Simulation summary

crystal & system & theory & remark & result \\
\hline
reaction MoH2(EtCp)2* → MoH(EtCp)2* + H* on Mo(110) precovered with 9.1 O per nm² & periodic surface cell of 1.75 square nanometres & rev-vdW-DF2 & this method missed its lab check on clean surfaces' barriers; an adsorbate's ring lies on the surface, and has nearly left its metal & barrier height from the adsorbed reactant to the transition state 0.25 eV \\
CH$_3$OH* → CH$_2$OH* + H* step on ruthenium(0001) carrying 3.1 preadsorbed N,N'-dimethylacetamidinate (Me-amd) ligands per nm² & 1.59 nm² cell, Me-amd: N,N'-dimethylacetamidinate & rev-vdW-DF2 & this method missed its lab check on clean surfaces' barriers & barrier height from the adsorbed reactant to the transition state 0.79 eV; activation energy of the reverse reaction from the separately adsorbed products 1.00 eV; TS energy vs. gas-phase reactant 0.49 eV \\
decomposition of adsorbed CHCHCHCHCHCO to adsorbed CHCHCHCHCH and adsorbed CO on the Rh(100) surface & - & optB88-vdW//rev-vdW-DF2 & the same calculation in rev-vdW-DF2 missed its lab check & barrier height from the adsorbed reactant to the transition state 0.64 eV \\
CHC(CH)O* dissociation into CHCO* and CH* on the Al/Ru-terminated RuAl(110) surface & - & optB88-vdW//rev-vdW-DF2 & the same calculation in rev-vdW-DF2 missed its lab check & barrier height from the adsorbed reactant to the transition state 0.43 eV \\
decomposition of adsorbed Pt(C$_2$H$_4$)F$_5$ to adsorbed PtF$_5$ and adsorbed C$_2$H$_4$ on the Pt(111) surface & - & optB88-vdW//rev-vdW-DF2 & the same calculation in rev-vdW-DF2 missed its lab check & barrier height from the adsorbed reactant to the transition state 1.34 eV \\
step CH$_3$CH$_2$I* → CH$_3$CHI* + H* on hfac-precovered Ir(111) (1.9 hfac/nm²) & 1.61 nm² cell, hfac: hexafluoroacetylacetonate & RPBE//rev-vdW-DF2 & the reactant is unbound in this method, so this means little & barrier height from the adsorbed reactant to the transition state 1.02 eV \\
SiClN(CH$_3$)$_2$(ads) → N(CH$_3$)$_2$(ads) + SiCl(ads) on NiSi(010) (Ni–Si termination, axis order b < a < c) & - & r²SCAN+rVV10//rev-vdW-DF2 & the same calculation in rev-vdW-DF2 missed its lab check & barrier height from the adsorbed reactant to the transition state 0.37 eV \\
loss of one Cl atom from adsorbed Al(C$_2$H$_5$)Cl$_2$ to the surface, forming Al(C$_2$H$_5$)Cl* and Cl*, on Al-terminated Ni$_2$Al$_3$(10$\bar{1}$1) & - & rev-vdW-DF2 & this method missed its lab check & barrier height from the adsorbed reactant to the transition state 0.37 eV; TS energy vs. gas-phase reactant -2.04 eV \\
reaction Zr(CH3)2Cp2* → Zr(CH3)2(Cp)* + (Cp)* on Al-terminated D023-ZrAl3(110) & - & r²SCAN+rVV10//rev-vdW-DF2 & the same calculation in rev-vdW-DF2 missed its lab check; the barrier may be far too high, as the path may not begin at the reactant's lowest pose; the saddle is mainly another motion than the bond's breaking & barrier height from the adsorbed reactant to the transition state 1.44 eV; TS energy vs. gas-phase reactant 0.59 eV \\
surface reaction SiBr$_2$N(CH$_3$)$_2$(ads) → SiBrN(CH$_3$)$_2$(ads) + Br(ads) on C49-TiSi$_2$(021) with Si termination (lattice parameters a < c < b) & - & RPBE//rev-vdW-DF2 & - & barrier height from the adsorbed reactant to the transition state 0.13 eV \\